Computed values

The (1 0 0) surface of monoclinic LaBS3 (P2_1/m, #11) (10.0 Å thin film) was studied in LAK, where its electron affinity equals 3.79 eV.

The (0 0 1) surface of orthorhombic HfCoGe (Pnma, #62) (3.6 Å thin film) was studied in HISS (remark: doubtful: it includes the strain energy of another functional's geometry), where its surface energy equals 2.53 J/m2.

The (1 0 0) surface of monoclinic Fe5Pd7 (C2/m, #12) (19.8 Å thin film) was studied in DFT (LDA), where its density of states within about 0.2 eV of the Fermi level equals 0.858 states/eV per atom, its spin polarisation near the Fermi level equals -65.21 % and its largest spin moment on one atom equals 3.209 μB.

A neutral vacancy on the copper sublattice (site 3 of 3) in monoclinic CaAg2Cu9 (C2/m, #12) (pure-element reservoirs, 36-atom supercell) was studied in DFT-PBEsol, where its formation energy equals 1.15 eV.